Q: What does r²SCAN give for orthorhombic Cu3Ti2Zr3 in Immm?
A: The nearest neighbours (Ti–Cu) is 2.62 Å and the nearest neighbours (Zr–Cu) is 2.79 Å.

Task: estimate the r2SCAN+rVV10 result for triclinic HCl3 in P-1.
Answer: nearest neighbours (H–Cl) 1.30 Å and nearest neighbours (Cl–Cl) 2.02 Å